PBEsol predicts that cubic antiperovskite Ca3SiO has a ΔEf of -1.54 eV atom⁻¹.
r²SCAN predicts that tetragonal Be4PaN4 [I4/m] has a calculated VBM–CBM gap of 0.00 eV.